First-principles data

Task: estimate the GGA-PBEsol result for Cs2PdPt2S4 (space group C2/m).
Answer: mean interatomic distance between platinum and its 4 nearest neighbouring atoms 2.340 angstrom and mean interatomic distance between palladium and its 4 nearest neighbouring atoms 2.351 angstrom